Formula & Space group & System & Theory & Typical nearest-neighbour Cu–Cu separation [angstrom] & Typical shortest Cu–Rh distance for each Cu atom [angstrom] & Typical nearest-neighbour Rh–Rh separation [angstrom] \\
\hline
cubic rhodium & Fm$\bar{3}$m & randomly distributed substitutional Cu on Rh sites, 12.0 for every 100 atomic sites of the perfect crystal & PBEsol & 2.62 & 2.64 & 2.64 \\